## (0001)-oriented rhombohedral BaCo2(PO4)2 surface in R-3, rhombohedral, outermost layer Co, subsurface 3 O, from the bulk band edges
hybrid DFT (HSE06) results
ionization energy: 7.04 eV

## Rb3Cu2Cl7 in Ccce, (010) surface, ending in Cl over Rb, from the bulk band edges
r²SCAN+rVV10 results
ionization energy: 5.02 eV

## (011)-oriented monoclinic Rb3NpO4(OH)2·H2O surface in P2_1/c, monoclinic, outermost layer RbO, subsurface a half layer of H and H, from the bulk band edges
hybrid DFT (HSE06) results
ionization energy: 5.84 eV

## RuSe2 in Pa-3, (111) surface, ending in 3 Se over Se, from the bulk band edges
hybrid DFT (HSE06) results
ionization energy: 6.54 eV

## Rb2S5 in P212121, (010) surface, ending in half a plane of Rb2S2 over S, S, S, RbS, RbS, S, S, S and Rb2S2, from the bulk band edges
hybrid DFT (HSE06) results
ionization energy: 5.00 eV

## (100)-oriented orthorhombic Ba3InP3 surface in Pnma, orthorhombic, outermost layer P, subsurface Ba, from the bulk band edges
hybrid DFT (HSE06) results
ionization energy: 3.04 eV

## C12H10N2O4SZn in C2/c, (010) surface, ending in 2 O over S, 2 O, half a plane of H, Zn, C2H2, C2N2 and C4H2, from the bulk band edges
hybrid DFT (HSE06) results
ionization energy: 9.14 eV

## (001)-oriented tetragonal spinel Cu2GeO4 surface, outermost layer a half layer of Cu, subsurface 2 O, from the bulk band edges
DFT (r2SCAN) results
ionization energy: 8.55 eV